First-principles data

- copper (Cu) (No. 225), F_Cu–S_Cu defect pair, cell with 108 lattice sites, actual separation 3.02 Å, nominal site separation 3.57 Å, 4 mutual host neighbours: DFT (r2SCAN) nearest S–Cu separation 2.50 Å, displacement of S from the ideal lattice site 0.08 Å